First-principles data

(111)-oriented HfIrMgRh surface (space group F-43m), top layer a half layer of Rh, then Mg and, on the other side, top layer a half layer of Rh, then Hf by r2SCAN → mean surface energy γ 2.38 J/m^2, mean direction-averaged surface stress (tensile positive) 2.2 N/m
(001)-oriented CoPdTi2 surface (space group P4/mmm), top layer Ti, then Co and, on the other side, top layer Pd, then Ti by r2SCAN → mean surface energy γ 1.87 J/m^2, mean direction-averaged surface stress (tensile positive) 2.2 N/m
NiIrO4 (space group I41md), (101) surface, ending in half a plane of Ni over O by r2SCAN → mean surface energy γ 1.62 J/m^2, mean direction-averaged surface stress (tensile positive) -0.5 N/m
(0001)-oriented DyNiP surface (space group P63/mmc), top layer Dy, then Ni and, on the other side, top layer Ni, then P by r2SCAN → mean surface energy γ 1.91 J/m^2, mean direction-averaged surface stress (tensile positive) 1.8 N/m
NiCu3 (space group Pm-3m), (100) surface, ending in NiCu over 2 Cu and, on the other side, ending in 2 Cu over NiCu by r2SCAN → mean surface energy γ 1.99 J/m^2, mean direction-averaged surface stress (tensile positive) 2.1 N/m
SrAg2SnSe3S (space group P1), (1-11) surface, ending in SeS over SrAg2Sn and, on the other side, ending in 2 Se over SrAg2Sn by r2SCAN+rVV10 → mean surface energy γ 0.36 J/m^2, mean direction-averaged surface stress (tensile positive) 1.0 N/m
(100)-oriented As2CrNi surface (space group Pnnm), top layer As, then CrNi by r2SCAN → mean surface energy γ 1.52 J/m^2, mean direction-averaged surface stress (tensile positive) 2.0 N/m
(111)-oriented Be22W surface (space group Fd-3m), top layer 6 Be, then 3 Be and, on the other side, top layer 10 Be, then 6 Be by r2SCAN → mean surface energy γ 2.06 J/m^2, mean direction-averaged surface stress (tensile positive) 1.8 N/m
(111)-oriented MnPd2Sn surface (space group Fm-3m), top layer Mn, then Pd and, on the other side, top layer Pd, then Sn by r2SCAN → mean surface energy γ 1.29 J/m^2, mean direction-averaged surface stress (tensile positive) 1.0 N/m
(111)-oriented Cu13La surface (space group Fm-3c), top layer a half layer of Cu, then La and, on the other side, top layer a half layer of Cu, then 3 Cu and Cu by r2SCAN → mean surface energy γ 1.58 J/m^2, mean direction-averaged surface stress (tensile positive) 0.7 N/m
(110)-oriented L12-ordered Fe3Pt surface, top layer FePt, then 2 Fe and, on the other side, top layer 2 Fe, then FePt by r2SCAN → mean surface energy γ 2.15 J/m^2, mean direction-averaged surface stress (tensile positive) 0.9 N/m
SnN2Se2 (space group C2/m), (001) surface, ending in Se over Sn and, on the other side, ending in N over N by r2SCAN+rVV10 → mean surface energy γ 0.075 J/m^2, E_cleav 9.3 meV/Å^2, mean direction-averaged surface stress (tensile positive) 0.0 N/m
(001)-oriented Ag2HgS2Se2Si surface (space group C2), top layer a half layer of Hg, then Se by r2SCAN → mean surface energy γ 0.28 J/m^2, mean direction-averaged surface stress (tensile positive) 0.1 N/m
(110)-oriented Cu4MgSn surface (space group F-43m), top layer MgCu2Sn, then 2 Cu and, on the other side, top layer 2 Cu, then MgCu2Sn by r2SCAN → mean surface energy γ 1.42 J/m^2, mean direction-averaged surface stress (tensile positive) 0.5 N/m
(0001)-oriented LaPt2Zn3 surface (space group P6/mmm), top layer 3 Zn, then LaPt2 and, on the other side, top layer LaPt2, then 3 Zn by r2SCAN → mean surface energy γ 1.32 J/m^2, mean direction-averaged surface stress (tensile positive) 2.1 N/m
(0001)-oriented AlSr2Zn surface (space group R3m), top layer Sr, then ZnAl by r2SCAN+rVV10 → mean surface energy γ 0.30 J/m^2, E_cleav 38.0 meV/Å^2, mean direction-averaged surface stress (tensile positive) -0.4 N/m